First-principles data

zinc-blende ZnS(110), with one H2S for each top Zn, a third of them split into SH and H, surface S atom (bonded to 3 Zn; accepting an H bond from S; 1.9 Å below the surface's top heavy atom; one of 4 alike)
functional: r2SCAN ΔSCF on r2SCAN+rVV10 geometries
remark: its lab check passed, but had no case like this; the surface is metastable, as it has a lower form
vacuum-referenced S 2p3/2 core-level binding energy calibrated against one experimental peak: 166.10 eV
S 2p3/2 chemical shift referenced to the substrate's own S 2p3/2 line: -0.27 eV
S 2p3/2 XPS shift due to initial-state effects, measured from the substrate's own peak: -0.44 eV
core-hole screening contribution to the S 2p3/2 BE shift relative to the substrate signal: 0.17 eV

adsorbate-free Mo(110), S atom (bonded to H and C, and to 2 Mo of the surface) of intact adsorbed BuSH, coverage 0.89 per nm²
functional: RPBE ΔSCF on r2SCAN+rVV10 geometries
remark: its lab check passed, but had no case like this; at best metastable, as a reacted form is lower
E$_B$(S 2p3/2) (E$_F$ = 0, calibrated to one experimental line): 163.98 eV

(0001) face of hexagonal-phase La$_2$O$_3$ after hydroxylation, with OH at an areal density of 10.0 nm⁻², S atom (in C2H5S; bonded to C, and to La of the surface; accepting 4 H bonds from O) of reacted EtSH (split into C2H5S (on La) and H (on O)), coverage 0.83 per nm²
functional: HSE06 ΔSCF on r2SCAN+rVV10 geometries
remark: its lab check passed, but had no case like this; one of several forms of this termination; the surface is metastable, as it has a lower form; other products may be lower; a little less sure, as it converged slowly
S 2p3/2 BE (vs. E$_{vac}$ of the adsorbate-free surface, one-point calibration to experiment): 164.85 eV

adsorbate-free Cu(111), S atom (in OS; bonded to O, and to 2 Cu of the surface) of reacted SOCl2 (split into OS (on Cu) and 2 × Cl (on Cu)), coverage 1.14 per nm²
functional: PBEsol ΔSCF on r2SCAN+rVV10 geometries
remark: other products may be lower
E$_B$(S 2p3/2) (E$_F$ = 0, calibrated to one experimental line): 162.39 eV

clean c-TaN(100) with a distorted structure, S atom (bonded to H and C, and to Ta of the surface) of intact adsorbed EtSH, coverage 0.65 per nm²
functional: PBEsol ΔSCF on r2SCAN+rVV10 geometries
remark: its lab check passed, but had no case like this; the thin slab distorts; the surface is metastable, as it has a lower form; the slab is probably too thin, so it may be 0.4 eV off
E$_B$(S 2p3/2) (E$_F$ = 0, calibrated to one experimental line): 164.18 eV

clean (110)-oriented NiAl surface, S atom (bonded to H and C, and to Ni of the surface) of intact adsorbed BuSH, coverage 1.08 per nm²
functional: PBEsol ΔSCF on r2SCAN+rVV10 geometries
remark: its lab check passed, but had no case like this
E$_B$(S 2p3/2) (E$_F$ = 0, calibrated to one experimental line): 163.62 eV

α-cristobalite SiO$_2$ (101) with silanol number α$_{OH}$ = 4.9 nm⁻² (single silanols), S atom (in Cl3HMoS; bonded to H and Mo) of the adsorbed product of the step O-MoCl4* + H2S → O-MoCl3(SH)* + HCl (earlier: MoCl5 binds at O-H and loses Cl as HCl), coverage 0.61 per nm²
functional: PBEsol ΔSCF on r2SCAN+rVV10 geometries
remark: its lab check passed, but had no case like this; the product may have lower forms
S 2p3/2 BE (vs. E$_{vac}$ of the adsorbate-free surface, one-point calibration to experiment): 168.95 eV

hydroxylated α-Al$_2$O$_3$(0001) termination with 15.3 μ-OH/nm², S atom (in C2H5S; bonded to C, and to Al of the surface; accepting 2 H bonds from O) of the adsorbed product of the step OH* + EtSH → SEt* + H2O, coverage 0.73 per nm²
functional: HSE06 ΔSCF on r2SCAN+rVV10 geometries
remark: its lab check passed, but had no case like this; the product may have lower forms
S 2p3/2 BE (vs. E$_{vac}$ of the adsorbate-free surface, one-point calibration to experiment): 165.31 eV

adsorbate-free Ru(0001), S atom (in C2H5S; bonded to C, and to 3 Ru of the surface) of the adsorbed product of the step EtSH → SEt* + H* (EtSH dissociates at a bond to H), coverage 0.99 per nm²
functional: RPBE ΔSCF on r2SCAN+rVV10 geometries
remark: its lab check passed, but had no case like this; the product may have lower forms
E$_B$(S 2p3/2) (E$_F$ = 0, calibrated to one experimental line): 162.84 eV

hydroxylated ($\bar{1}$11) face of monoclinic-phase HfO$_2$ bearing 2.3 terminal and 2.3 bridging OH groups per square nanometer, S atom (bonded to H and C, and to Hf of the surface; donating an H bond to O) of intact adsorbed BuSH, coverage 0.76 per nm²
functional: PBEsol ΔSCF on r2SCAN+rVV10 geometries
remark: its lab check passed, but had no case like this
S 2p3/2 BE (vs. E$_{vac}$ of the adsorbate-free surface, one-point calibration to experiment): 168.22 eV

single-layer MoS$_2$ with an amorphous HfO$_2$ overlayer, mean line of the regular S atoms inside the monolayer MoS2 in a stack
functional: r2SCAN ΔSCF on HSE06+D3(BJ) geometries
remark: one small model of the interface
core-level S 2p3/2 binding energy (from the valence band maximum of monolayer MoS2, calibrated to one measured line): 160.97 eV

adsorbate-free Rh(111), S atom (bonded to 3 Rh of the surface) of adsorbed atomic S, coverage 1.01 per nm²
functional: r2SCAN ΔSCF on r2SCAN+rVV10 geometries
E$_B$(S 2p3/2) (E$_F$ = 0, calibrated to one experimental line): 161.56 eV

Si$_4$O$_5$N$_2$ on (001) silicon, added S atom (bonded to 2 Si at 2.12 Å with an angle of 102°; 4.8 Å into the amorphous Si4O5N2 from the interface) at an N dangling bond (backed by two Si) with S in place of the N (charge 0; 4.8 Å into the amorphous Si4O5N2 from the interface) in a stack
functional: PBEsol ΔSCF on HSE06 geometries
remark: atoms' shifts narrowly missed their lab check; one small model of the interface
B.E. of the S 2p3/2 photoelectron line w.r.t. E$_v$ of Si, after calibration to one measured line: 162.70 eV

Ir(111)-(2×2)-O (θ = 1/4, fcc sites), S atom (bonded to 2 O, and to O of the surface) of intact adsorbed SO2, coverage 0.98 per nm²
functional: PBEsol ΔSCF on r2SCAN+rVV10 geometries
remark: a bond of the surface opens
E$_B$(S 2p3/2) (E$_F$ = 0, calibrated to one experimental line): 165.46 eV

hydroxylated monoclinic ZrO2(-111), with 4.5 bridging OH per nm², S atom (in CH3S; bonded to C, and to Zr of the surface; accepting an H bond from O) of reacted MeSH (split into CH3S (on Zr) and H (on O)), coverage 0.75 per nm²
functional: PBEsol ΔSCF on r2SCAN+rVV10 geometries
remark: its lab check passed, but had no case like this; other products may be lower
S 2p3/2 BE (vs. E$_{vac}$ of the adsorbate-free surface, one-point calibration to experiment): 166.15 eV

gaseous thiophene, S atom (bonded to 2 C), isolated molecule
functional: PBEsol ΔSCF on r2SCAN+rVV10 geometries
vacuum-referenced S 2p3/2 core-level binding energy calibrated against one experimental peak: 169.90 eV
S 2p3/2 binding energy shift relative to S bonded to 2 H in gas-phase H$_2$S: -0.31 eV